Computed values

Within r2SCAN-D4/SMD//B3LYP-D4, the aqueous cleavage of the Si-O bond of Si(OSiH3)2F-OSiH3 (a cluster model of SiO2) by water (helped by F⁻) (3 further explicit waters, etchant at 1 mol/L, associative path) (remark: this method missed its lab check) is found to have a ΔG of adduct intermediate IM4 with respect to the separate reactants at 25 °C of 34.0 kJ mol⁻¹ and a Gibbs free energy of the fourth transition state (Si-O bond cleavage) relative to the separated reactants at 25 °C of 42.6 kJ mol⁻¹.
Within r2SCAN-D4/SMD//B3LYP-D4, the aqueous cleavage of the Si-N bond of Si(NH2)F2-NHSiH3 (a cluster model of silicon nitride) by H3PO4 with H3O⁺ (3 further explicit waters, etchant at 1 mol/L, its parts already together, associative path) (remark: this method missed its lab check) is found to have a ΔG of adduct intermediate IM4 with respect to the separate reactants at 25 °C of -78.0 kJ mol⁻¹, a Gibbs free energy of the fifth transition state (Si–N bond cleavage) relative to the separated reactants at 25 °C of -25.0 kJ mol⁻¹ and a relative free energy of the product complex (PC) at 25 °C, with the sum of the isolated reactants set to zero of -89.6 kJ mol⁻¹.
Within LC-ωPBE-D3(BJ)/SMD//B3LYP-D4, the aqueous cleavage of the Si-N bond of Si(NH2)F2-NHSiH3 (a cluster model of silicon nitride) by HF with H3PO4 (3 further explicit waters, etchant at 1 mol/L, its parts already together, associative path) (remark: this method missed its lab check) is found to have a ΔG of adduct intermediate IM4 with respect to the separate reactants at 25 °C of -24.2 kJ mol⁻¹, a Gibbs energy of the fifth transition state relative to the separated reactants (Si-O forms, 25 °C) of -16.8 kJ/mol, a free-energy difference at 25 °C (fifth intermediate, an adduct, minus separated reactants) of -86.0 kJ mol⁻¹, a Gibbs energy of the sixth transition state relative to the separated reactants (Si-N breaks and H transfer, 25 °C) of -38.2 kJ/mol and a relative free energy of the product complex (PC) at 25 °C, with the sum of the isolated reactants set to zero of -86.7 kJ mol⁻¹.
Within LC-ωPBE-D3(BJ)/SMD//B3LYP-D4, the breaking of the Ge-O bond by H3PO4(aq) in germanium silicate modeled as the cluster GeF3-OSi(OH)3 (associative pathway, 3 additional explicit waters, etchant concentration 1 mol/L) (remark: this method missed its lab check) is found to have a ΔG of adduct intermediate IM4 with respect to the separate reactants at 25 °C of -29.7 kJ mol⁻¹, a free-energy difference at 25 °C (fifth intermediate, an adduct, minus separated reactants) of -29.0 kJ mol⁻¹, a ΔG‡ of the Ge-O bond-breaking transition state TS6 with respect to the separated reactants at 25 °C of 3.3 kJ mol⁻¹ and a relative free energy of the product complex (PC) at 25 °C, with the sum of the isolated reactants set to zero of -14.2 kJ mol⁻¹.
the aqueous cleavage of the Si-O bond of Si(OH)3-OB(OH)3⁻ (a cluster model of borosilicate glass) by HF with HCl (3 additional explicit water molecules, 1 M preassociated etchant, associative pathway) was studied in ωB97M-V/SMD//B3LYP-D4 (remark: this method missed its lab check), where its ΔG of adduct intermediate IM4 with respect to the separate reactants at 25 °C equals -28.1 kJ mol⁻¹, its Gibbs free energy of the fifth transition state (Si–O bond cleavage) relative to the separated reactants at 25 °C equals -23.4 kJ mol⁻¹ and its relative free energy of the product complex (PC) at 25 °C, with the sum of the isolated reactants set to zero equals -52.0 kJ mol⁻¹.
Si-N bond breaking by H2O (H3PO4-assisted, aqueous, Si3N4 cluster model Si(NH2)3-NH2) (associative pathway, 3 additional explicit waters, etchant concentration 1 mol/L) was studied in r2SCAN-D4/SMD//B3LYP-D4 (remark: this method missed its lab check), where its ΔG of adduct intermediate IM4 with respect to the separate reactants at 25 °C equals -85.4 kJ mol⁻¹.
Within ωB97M-V/SMD//B3LYP-D4, the attack of HF(aq) that breaks the Si–N bond of SiF3-N(SiH3)2 (a cluster representing silicon nitride) (associative pathway, 6 additional explicit waters, etchant concentration 1 mol/L) (remark: this method missed its lab check) is found to have a ΔG of adduct intermediate IM4 with respect to the separate reactants at 25 °C of -27.4 kJ mol⁻¹, a Gibbs free energy of the fifth transition state (Si–N bond cleavage) relative to the separated reactants at 25 °C of -14.4 kJ mol⁻¹ and a relative free energy of the product complex (PC) at 25 °C, with the sum of the isolated reactants set to zero of -34.1 kJ mol⁻¹.